First-principles data

Compound & Space group & Functional & Remark & Result \\
\hline
SnPtGe & F$\bar{4}$3m, #216 & optB88-vdW & - & C$_{44}$ 7.90 GPa; Hill-averaged Poisson ratio 0.431; isotropic aggregate V$_{P}$ 3.299 km/s; shear sound speed (polycrystalline) 1.151 km/s; Debye temperature derived from elastic moduli 139.0 K \\
InNiO$_{3}$ & R3c, #161 & PET-OMat-S (machine-learned potential) & - & C$_{44}$ 52.03 GPa; Hill-averaged Poisson ratio 0.320; isotropic aggregate V$_{P}$ 5.531 km/s; shear sound speed (polycrystalline) 2.848 km/s; Debye temperature derived from elastic moduli 424.1 K \\
MgBeSn$_{2}$As$_{4}$ & I$\bar{4}$, #82 & DFT-PBEsol & - & C$_{44}$ 38.25 GPa; Hill-averaged Poisson ratio 0.286; isotropic aggregate V$_{P}$ 4.512 km/s; shear sound speed (polycrystalline) 2.469 km/s; Debye temperature derived from elastic moduli 281.9 K; reciprocal of the direction-averaged inverse hole effective mass 0.111 m0 \\
Pd$_{4}$Te & P$\bar{4}$2$_{1}$c, #114 & SevenNet-l3i5 (machine-learned potential) & - & C$_{44}$ 22.49 GPa; highest Gamma-point phonon wavenumber of the calculated cell 189.2 1/cm; Hill-averaged Poisson ratio 0.408; isotropic aggregate V$_{P}$ 3.784 km/s; shear sound speed (polycrystalline) 1.491 km/s; Debye temperature derived from elastic moduli 193.2 K \\
Cd2Hg3S2Te3 & R3m & Stillinger-Weber (force field) & - & C$_{44}$ 17.78 GPa; Hill-averaged Poisson ratio 0.324; isotropic aggregate V$_{P}$ 3.227 km/s; shear sound speed (polycrystalline) 1.647 km/s; Debye temperature derived from elastic moduli 176.9 K \\
Ti$_{3}$MoCu$_{2}$ & P4/mmm, #123 & EAM (force field) & doubtful: it relaxed to a cell whose proportions differ from the given one's by over 8% & C$_{44}$ 82.93 GPa; Hill-averaged Poisson ratio 0.318; isotropic aggregate V$_{P}$ 5.477 km/s; shear sound speed (polycrystalline) 2.830 km/s; Debye temperature derived from elastic moduli 379.0 K \\
ordered Ba$_{0.5}$Ca$_{0.5}$Au & Fm$\bar{3}$m, #225 & DFT (LDA) & - & C$_{44}$ 22.56 GPa; Hill-averaged Poisson ratio 0.334; isotropic aggregate V$_{P}$ 3.048 km/s; shear sound speed (polycrystalline) 1.521 km/s; Debye temperature derived from elastic moduli 172.1 K \\
KRhSe$_{2}$ & C2/m, #12 & DFT (r2SCAN) & - & C$_{44}$ 29.58 GPa; Hill-averaged Poisson ratio 0.266; isotropic aggregate V$_{P}$ 4.379 km/s; shear sound speed (polycrystalline) 2.472 km/s; Debye temperature derived from elastic moduli 287.4 K \\
ScTiCu$_{4}$Al$_{2}$ & I4$_{1}$/amd, #141 & MACE-MPA-0 (machine-learned potential) & - & C$_{44}$ 91.58 GPa; Hill-averaged Poisson ratio 0.284; isotropic aggregate V$_{P}$ 5.909 km/s; shear sound speed (polycrystalline) 3.247 km/s; Debye temperature derived from elastic moduli 443.8 K \\
Sc$_{4}$IrCu$_{2}$Zn & R$\bar{3}$m, #166 & MACE-MPA-0 (machine-learned potential) & - & C$_{44}$ 42.52 GPa; Hill-averaged Poisson ratio 0.282; isotropic aggregate V$_{P}$ 4.835 km/s; shear sound speed (polycrystalline) 2.666 km/s; Debye temperature derived from elastic moduli 340.5 K \\
Ta$_{5}$Mo$_{2}$ & R$\bar{3}$m, #166 & EAM (force field) & - & C$_{44}$ 72.27 GPa; Hill-averaged Poisson ratio 0.329 \\
Sr4Pt2Pd & R-3m & PET-OMat-S (machine-learned potential) & - & C$_{44}$ 21.48 GPa; highest Gamma-point phonon wavenumber of the calculated cell 135.2 1/cm; Hill-averaged Poisson ratio 0.299; isotropic aggregate V$_{P}$ 3.016 km/s; shear sound speed (polycrystalline) 1.616 km/s; Debye temperature derived from elastic moduli 174.7 K \\
ordered In$_{0.8}$Al$_{0.2}$As & I$\bar{4}$, #82 & MACE-MPA-0+D3(BJ) (machine-learned potential) & - & C$_{44}$ 35.30 GPa; Hill-averaged Poisson ratio 0.336; Vickers hardness (empirical model) 3.461 GPa; isotropic aggregate V$_{P}$ 4.215 km/s; shear sound speed (polycrystalline) 2.095 km/s; Debye temperature derived from elastic moduli 232.2 K \\
Y$_{4}$ScSe$_{4}$ & I4/m, #87 & SevenNet-l3i5 (machine-learned potential) & - & C$_{44}$ 17.21 GPa; Hill-averaged Poisson ratio 0.306; isotropic aggregate V$_{P}$ 4.598 km/s; shear sound speed (polycrystalline) 2.431 km/s; Debye temperature derived from elastic moduli 278.0 K \\
Cs$_{2}$K$_{2}$CdP$_{2}$ & R$\bar{3}$m, #166 & SevenNet-l3i5 (machine-learned potential) & - & C$_{44}$ 6.13 GPa; Hill-averaged Poisson ratio 0.316; isotropic aggregate V$_{P}$ 2.686 km/s; shear sound speed (polycrystalline) 1.392 km/s; Debye temperature derived from elastic moduli 133.3 K \\
CrPt$_{5}$ & P4/mmm, #123 & PET-OMat-S (machine-learned potential) & - & C$_{44}$ 81.17 GPa; Hill-averaged Poisson ratio 0.345; isotropic aggregate V$_{P}$ 4.102 km/s; shear sound speed (polycrystalline) 1.995 km/s; Debye temperature derived from elastic moduli 271.0 K \\